Computed values

Within r2SCAN, the (010) face of Ti19N21 (titanium nitride) in Cm, monoclinic is found to have a work function of 3.17 eV.
The (110) face of VTc2Ge (vanadium technetium germanide) in Fm-3m, cubic was studied in r2SCAN+rVV10, where its work function equals 4.55 eV.
Within PBEsol, the (001) face of NiTe (nickel telluride) in P4/nmm, tetragonal (non-spin-polarized) is found to have a work function of 4.55 eV.
The (103) face of Sr3Nb2O7 (strontium niobium oxide) in I4/mmm, tetragonal was studied in r2SCAN+rVV10, where its work function equals 2.90 eV.
The (001) surface of ScMg2Rh2 in I4/mmm was studied in r2SCAN, where its work function equals 3.09 eV.
Within r2SCAN, the (110) face of Fe3InN (iron indium nitride) in Pm-3m, cubic is found to have a work function of 4.23 eV.
Within r2SCAN, the alpha-ZrSi(210) surface in Pnma, orthorhombic is found to have a work function of 4.13 eV.
Within r2SCAN, the (20-21) surface of Pt2B in P63/mmc is found to have a work function of 5.35 eV.
Within r2SCAN, the (0001) surface of V2WAu2C2 in P63/mmc is found to have a work function of 4.35 eV.
The (11-22) surface of Y5ZrN6 in P63/mmc was studied in r2SCAN, where its work function equals 2.87 eV.
The (110) face of Ti2TaB4 (titanium tantalum boride) in Imm2, orthorhombic was studied in r2SCAN, where its work function equals 4.25 eV.
The (10-13) surface of Rb2Na in P63/mmc was studied in r2SCAN+rVV10, where its work function equals 2.05 eV.